Task: estimate the GGA-PBE result for an As_Ge center in Ti2GeSi3 [C2221] (on 1 of 4 sublattice sites) (remark: doubtful: it includes the strain energy of another functional's geometry).
Answer: ΔE_sub -0.28 eV